Simulation summary

Q: What does HSE06 on r2SCAN geometries give for an O atom (bonded to 2 In and 1 Zn at 1.82 to 2.12 Å) in amorphous InGaZnO₄ with a low mass density of 4.75 g cm⁻³ (pristine, quenched model 7) (remark: such values missed their lab check; a learned potential made the glass; the sign means little, as η is near 1)?
A: The quadrupole coupling C_Q of ¹⁷O is 2.87 MHz.